Computed values

Q: What does RPBE//rev-vdW-DF2 give for the reaction AlCl3I(a) → AlCl2I(a) + Cl(a) on Al-terminated γ-TiAl(110) (remark: only an estimate, as no saddle converged)?
A: The forward activation barrier from the adsorbed reactant is 0.76 eV.

Task: estimate the optB88-vdW//rev-vdW-DF2 result for HCO(ads) → CH(ads) + O(ads) on IrAl(110) with mixed Al/Ir termination (remark: the same calculation in rev-vdW-DF2 missed its lab check).
Answer: forward activation barrier from the adsorbed reactant 1.12 eV